When bismuth-site silicon in Li$_2$AgBiCl$_6$ (space group R3) (1 out of 4) is calculated with r2SCAN, the total magnetic moment per cell is 1 Bohr magnetons and the largest local magnetic moment (spin contribution) is 0.352 Bohr magnetons.
We ran r2SCAN on the In$_2$GaAs$_2$Sb(10$\bar{1}$0) surface (space group P$\bar{3}$m1) (3.4 Å thick film) and found that its electronic density of states near the Fermi level (within about 0.2 eV) is 0.568 states/eV per atom.
We ran LDA on the TaCo$_4$Al$_5$(101) surface (space group P4/mmm) (11.1 Å thick film) (remark: doubtful: it includes the strain energy of another functional's geometry) and found that its specific surface energy is 3.1 J m⁻².
When a neutral sulfur-on-tellurium antisite (site 1 of 3) in CdZn$_3$STe$_3$ (space group Pm) (32 atoms per supercell) is calculated with PBEsol, the theoretical largest spacing between adjacent energy levels near the Fermi level is 0.745 eV and the theoretical HOMO-LUMO energy gap ΔE$_{HL}$ is 0.745 eV.